Simulation summary

SrMg₂Ga₂N₄ (Cm, #8) | r2SCAN | electronic dielectric constant: 5.47 | lattice contribution to the permittivity ε_latt: 10.4 | optical refractive index: 2.34 | double refraction: 0.046 | R (below Eg): 0.161 | electronic contribution to the polarizability: 16.5 Å³ per formula unit
BaCu₃InS₄ (Ama2, #40) | r2SCAN | electronic dielectric constant: 7.15 | lattice contribution to the permittivity ε_latt: 6.05 | optical refractive index: 2.67 | double refraction: 0.024 | R (below Eg): 0.208 | electronic contribution to the polarizability: 30.5 Å³ per formula unit
Sr₂B₂S₅ (P1, #1) | r2SCAN and r2SCAN+rVV10 | electronic dielectric constant: 3.94 | lattice contribution to the permittivity ε_latt: 3.33 | optical refractive index: 1.98 | double refraction: 0.323 | R (below Eg): 0.109 | electronic contribution to the polarizability: 26.3 Å³ per formula unit
perovskite lanthanum titanium trioxide (Pnma, #62) | PBEsol+U | electronic dielectric constant: 5.54 | lattice contribution to the permittivity ε_latt: 18.1 | optical refractive index: 2.35 | double refraction: 0.035 | R (below Eg): 0.163 | electronic contribution to the polarizability: 9.01 Å³ per formula unit
AgSnTeO₆ (C2/c, #15) | HSE06 | electronic dielectric constant: 4.92 | optical refractive index: 2.22 | double refraction: 0.276 | R (below Eg): 0.143 | electronic contribution to the polarizability: 15.8 Å³ per formula unit
copper chromium selenophosphate (C2, #5) | r2SCAN+rVV10 and PBEsol+U | electronic dielectric constant: 16.0 | optical refractive index: 4.00 | double refraction: 1.723 | R (below Eg): 0.360 | electronic contribution to the polarizability: 44.1 Å³ per formula unit | ωLO,max: 490 cm⁻¹
gadolinium pyrogermanate (P1, #1) | r2SCAN and HSE06 | electronic dielectric constant: 3.52 | lattice contribution to the permittivity ε_latt: 11.7 | optical refractive index: 1.88 | double refraction: 0.033 | R (below Eg): 0.093 | electronic contribution to the polarizability: 15.7 Å³ per formula unit; vs observed: Gd2Ge2O7 (phase not stated): refractive index = 1.922
C₉H₇BrCuN₃O₂ (P-1, #2) | HSE06 | electronic dielectric constant: 3.34 | optical refractive index: 1.83 | double refraction: 0.463 | R (below Eg): 0.085 | electronic contribution to the polarizability: 24.4 Å³ per formula unit
Ca₂MgCrN₄ (Pmn2₁, #31) | HSE06 | electronic dielectric constant: 5.07 | optical refractive index: 2.25 | double refraction: 0.126 | R (below Eg): 0.148 | electronic contribution to the polarizability: 15.8 Å³ per formula unit
Cs₃Y₂Br₉ (R-3c, #167) | HSE06 | electronic dielectric constant: 3.07 | optical refractive index: 1.75 | double refraction: 0.004 | R (below Eg): 0.075 | electronic contribution to the polarizability: 49.2 Å³ per formula unit
bismuth indate (R3c, #161) | r2SCAN | electronic dielectric constant: 5.33 | lattice contribution to the permittivity ε_latt: 26.1 | optical refractive index: 2.31 | double refraction: 0.079 | R (below Eg): 0.156 | electronic contribution to the polarizability: 10.2 Å³ per formula unit
Li8Nb2O9 (P-1) | HSE06 | electronic dielectric constant: 3.51 | optical refractive index: 1.87 | double refraction: 0.051 | R (below Eg): 0.092 | electronic contribution to the polarizability: 19.5 Å³ per formula unit
ZnMn2O4 (I41/a) | r2SCAN+U and HSE06 | electronic dielectric constant: 4.71 | lattice contribution to the permittivity ε_latt: 6.12 | optical refractive index: 2.17 | double refraction: 0.187 | R (below Eg): 0.136 | electronic contribution to the polarizability: 9.90 Å³ per formula unit; vs observed: ZnMn2O4 (hetaerolite, I41/amd): refractive index = 2.14 (at 589 nm, along c)
SrCuAs₂O₇ (P2₁/c, #14) | HSE06 | electronic dielectric constant: 3.08 | optical refractive index: 1.76 | double refraction: 0.064 | R (below Eg): 0.075 | electronic contribution to the polarizability: 14.6 Å³ per formula unit
Tl₃BS₃ (P2₁/m, #11) | r2SCAN | electronic dielectric constant: 7.11 | lattice contribution to the permittivity ε_latt: 16.7 | optical refractive index: 2.67 | double refraction: 0.317 | R (below Eg): 0.206 | electronic contribution to the polarizability: 29.2 Å³ per formula unit
Ba2Si5N8 (Pmn21) | HSE06 | electronic dielectric constant: 4.44 | optical refractive index: 2.11 | double refraction: 0.017 | R (below Eg): 0.127 | electronic contribution to the polarizability: 24.1 Å³ per formula unit
CaTi2O2(PO4)2 (Fdd2) | r2SCAN | electronic dielectric constant: 3.84 | lattice contribution to the permittivity ε_latt: 18.5 | optical refractive index: 1.96 | double refraction: 0.210 | R (below Eg): 0.105 | electronic contribution to the polarizability: 19.8 Å³ per formula unit
Fe3(PO4)2(OH)2 (P21/c) | HSE06 | electronic dielectric constant: 3.79 | optical refractive index: 1.95 | double refraction: 0.178 | R (below Eg): 0.103 | electronic contribution to the polarizability: 20.6 Å³ per formula unit; vs observed: refractive index = 1.81 (barbosalite, at 589 nm, mean index, natural mineral, minor Mn)
BiNiF5 (C2/c) | r2SCAN+U and HSE06 | electronic dielectric constant: 2.61 | lattice contribution to the permittivity ε_latt: 8.91 | optical refractive index: 1.61 | double refraction: 0.044 | R (below Eg): 0.055 | electronic contribution to the polarizability: 8.87 Å³ per formula unit
barium calcium niobate (P-3m1, #164) | r2SCAN | electronic dielectric constant: 4.41 | lattice contribution to the permittivity ε_latt: 75.8 | optical refractive index: 2.10 | double refraction: 0.045 | R (below Eg): 0.126 | electronic contribution to the polarizability: 28.1 Å³ per formula unit
BiNiTaO₆ (P4₂nm, #102) | HSE06 | electronic dielectric constant: 5.26 | optical refractive index: 2.29 | double refraction: 0.183 | R (below Eg): 0.154 | electronic contribution to the polarizability: 15.1 Å³ per formula unit
Sn₂TeS₃ (C2/m, #12) | HSE06 | electronic dielectric constant: 8.11 | optical refractive index: 2.85 | double refraction: 0.433 | R (below Eg): 0.231 | electronic contribution to the polarizability: 25.9 Å³ per formula unit
LaAgSe₂ (P2₁/c, #14) | HSE06 | electronic dielectric constant: 8.05 | optical refractive index: 2.84 | double refraction: 0.127 | R (below Eg): 0.229 | electronic contribution to the polarizability: 16.7 Å³ per formula unit
Ba₅P₂O₂ (Ima2, #46) | r2SCAN and r2SCAN+rVV10 | electronic dielectric constant: 6.26 | lattice contribution to the permittivity ε_latt: 13.8 | optical refractive index: 2.50 | double refraction: 0.079 | R (below Eg): 0.184 | electronic contribution to the polarizability: 42.0 Å³ per formula unit